DFT results

Compound, Space group, System, Method, Remark, Result
reaction NiCp2(g) + 2 SiH3N(CH3)2(g) → NiSi2(s) + 2 CpH(g) + 2 HN(CH3)2(g) + H2(g), -, -, ωB97M(2) with measured sublimation enthalpies and rev-vdW-DF2's formation energy of the solid, the same calculation in ωB97M-V missed its lab check, ΔH_298K for the reaction -0.56 eV
amorphous InGaZnO4 (cooled at 270 K/ps), -, "Zn atom (bonded to 5 O; 2.87 Å from the defect) at an O vacancy holding two H (charge 0; as two H on metals; the missing O was bonded to 2 Ga and 1 Zn; nearest metals Zn at 1.8 Å, Ga at 2.0 Å, Ga at 2.2 Å, In at 3.6 Å and Zn at 3.7 Å)", HSE06 on r2SCAN geometries, such values missed their lab check; a learned potential made the glass; includes a lasting rearrangement of the glass, ⁶⁷Zn quadrupole coupling constant (C_Q) 15.4 MHz
cubic Ni-Al compound NiAl, "Pm3̄m, No. 221", "random distribution of aluminum vacancies, 6.1 defects per 100 lattice sites, i.e. 12% of the Al sublattice, static lattice, directionally averaged", PBEsol + Kubo-Greenwood, not checked against measurements, ρ_0 22.2 μΩ·cm; ρ_res/c (c = defect concentration) 3.6 μΩ cm per % of sites
dissociative electron attachment to gas-phase (SiH₃)₂O yielding SiH₂(OSiH₃)⁻ + H, -, -, ωB97M-V//ωB97X-D3(BJ), not checked against measurements, thermochemical threshold E_th(0 K) 2.40 eV